Calculated properties

Compound, Symmetry, Functional, Remark, Formation energy referenced to the Fm-3m phases of Na2S and Na2Se [meV per atom]
ordered Na2Se0.75S0.25, #221, HSE06, doubtful: it includes the strain energy of another functional's geometry, 3.311